Simulation summary

Q: What does r2SCAN with the gap of HSE06, with independent particles give for tetragonal LiCuFeSnS4 (I-4)?
A: The 193 nm k value of the film is 1.13 and the n_film(193 nm) is 2.38.

Task: estimate the r²SCAN result for hexagonal Hf7Ni3 (P63mc).
Answer: bulk modulus B 123 GPa